Calculated properties

| crystal | symmetry | functional | theoretical absorption threshold measured from the band-gap energy [eV] | optical absorption edge at 10 μm⁻¹ (direct transitions only) [eV] | linear absorption coefficient (direct transitions, 589 nm) [per μm] | theoretical maximum power conversion efficiency of a 0.5 μm thick solar cell from direct absorption [%] |
|---|---|---|---|---|---|---|
| Rb2IrTe3O12 | C2/m | r²SCAN shifted to the HSE06 gap | 0.25 | 1.79 | 2.6 | 22.4 |